DFT results

| compound | symmetry | system | theory | remark | result |
|---|---|---|---|---|---|
| Au5Ag4In6 | Cm | - | HISS | - | density of states within about 0.4 eV of the Fermi level 0.304 states/eV per atom |
| monoclinic ordered GaP0.8Sb0.2 | Cm | (010)-oriented surface, 7.9-Å-thick slab | r2SCAN+SOC | doubtful: it includes the strain energy of another functional's geometry | surface energy 0.75 J/m² |
| L10 NiPt | P4/mmm | As replacing Ni (As_Ni), As doping level: 12.5% | r2SCAN | - | density of states within about 0.4 eV of the Fermi level 0.943 states/eV per atom; spin polarisation near the Fermi level -60.67 %; net spin moment of the cell 8.62 μB; largest spin moment on one atom 0.976 μB |
| rhombohedral ScBi3S6 | R-3 | P replacing S (P_S) (site 2 of 2), 1/24 substitution | PBEsol | - | net spin moment of the cell 1 μB; largest spin moment on one atom 0.301 μB |
| monoclinic CdSr3CaO5 | Cm | - | PBEsol+D3 | - | calculated band gap 2.43 eV |
| tetragonal Rh2NiAl | P4/mmm | neutral interstitial N atom (N_i), supercell size: 32 atoms, reference: pure elements | PET-OMat-S (machine-learned potential) | - | formation energy 1.15 eV |
| MgW4Ir5 | P4/mmm | (110) surface, 5.9 Å film | HISS | doubtful | density of states within about 0.2 eV of the Fermi level 0.477 states/eV per atom |
| Li2MgGeTe4 | I-4 | neutral Cu interstitial, 32-atom cell | r2SCAN | - | calculated widest gap near the Fermi level 1.050 eV; calculated gap between filled and empty levels 0.000 eV |
| MgHfRhGa | F-43m | Zn substituting for Ga, 1 in 8 | BEEF-vdW | - | density of states within about 0.4 eV of the Fermi level 0.496 states/eV per atom |
| trigonal YAuIn | P31m | neutral vacancy on the Au sublattice (V_Au) (next to 6 In and 3 Y), cell size N_atoms = 27 | LDA | - | density of states within about 0.4 eV of the Fermi level 0.493 states/eV per atom |
| Ba3Sc2WO9 | P-3m1 | neutral H interstitial, 30-atom cell, from the pure elements | AM05 | doubtful: it includes the strain energy of another functional's geometry | formation energy 1.07 eV |
| TiWB2 | Pmc21 | - | r2SCAN+SOC | - | density of states within about 0.4 eV of the Fermi level 0.197 states/eV per atom |